Computed values

- amorphous In2O3 (a-In2O3), O atom (bonded to 3 In; to 4 In without the defect; 1.78 Å from the defect) at an O vacancy (charge +2; the missing O was bonded to 4 In; nearest metals In at 2.1 Å, In at 2.2 Å, In at 2.9 Å, In at 3.0 Å and In at 3.9 Å): r²SCAN (remark: such values missed their lab check; a learned potential made the glass) quadrupole coupling C_Q of ¹⁷O 5.88 MHz, field-gradient asymmetry η 0.26
- amorphous In-Ga-Zn oxide (In:Ga:Zn = 5:1:3), O atom (bonded to 4 In at 2.06 to 2.23 Å), defect-free, quenched sample 3: r²SCAN (remark: such values missed their lab check; a learned potential made the glass) quadrupole coupling C_Q of ¹⁷O 1.73 MHz, field-gradient asymmetry η 0.44
- low-density amorphous structure of InGaZnO4 at 5.24 grams per cubic centimetre, O atom (bonded to 2 In and 1 Ga at 1.84 to 2.19 Å), defect-free, quenched sample 8: HSE06 on r²SCAN geometries (remark: such values missed their lab check; a learned potential made the glass) quadrupole coupling C_Q of ¹⁷O 4.70 MHz
- amorphous In-Ga-Zn oxide (In:Ga:Zn = 1:1:4), O atom (bonded to 2 In and 2 Zn at 1.99 to 2.17 Å), defect-free, quenched sample 4: LAK on r²SCAN geometries (remark: such values missed their lab check; a learned potential made the glass) quadrupole coupling C_Q of ¹⁷O 2.32 MHz
- non-crystalline In–Ga–Zn oxide with [In]:[Ga]:[Zn] = 2:2:1, O atom (bonded to 1 In, 1 Ga and 1 Zn; 3.55 Å from the defect) at interstitial H (charge +1; as a hydroxyl; nearest metals Zn at 2.4 Å, Zn at 2.4 Å, In at 2.7 Å, In at 3.4 Å and Ga at 3.5 Å): HSE06 on r²SCAN geometries (remark: such values missed their lab check; a learned potential made the glass) quadrupole coupling C_Q of ¹⁷O 3.77 MHz
- non-crystalline In–Ga–Zn oxide with [In]:[Ga]:[Zn] = 1:3:6, O atom (bonded to 1 In, 1 Ga and 1 Zn; 3.63 Å from the defect) at an O vacancy (charge +2; the missing O was bonded to 1 In and 2 Zn; nearest metals In at 2.1 Å, Zn at 2.3 Å, Zn at 3.0 Å, Ga at 3.3 Å and Zn at 3.4 Å): LAK on r²SCAN geometries (remark: such values missed their lab check; a learned potential made the glass; the sign means little, as η is near 1) quadrupole coupling C_Q of ¹⁷O -4.28 MHz
- amorphous In-Ga-Zn oxide (In:Ga:Zn = 3:1:1), O atom (bonded to 2 In and 1 Ga at 1.84 to 2.15 Å) (the lower in coupling of 2 such), defect-free, quenched sample 2: LAK on r²SCAN geometries (remark: such values missed their lab check; a learned potential made the glass) quadrupole coupling C_Q of ¹⁷O -3.34 MHz
- amorphous In-Ga-O with In:Ga = 2:1, O atom (bonded to 4 In; 3.41 Å from the defect) at an O vacancy (charge 0; the missing O was bonded to 2 In and 1 Ga; nearest metals In at 1.5 Å, In at 1.8 Å, Ga at 1.9 Å, Ga at 3.5 Å and In at 3.6 Å): HSE06 on r²SCAN geometries (remark: such values missed their lab check; a learned potential made the glass) quadrupole coupling C_Q of ¹⁷O 2.48 MHz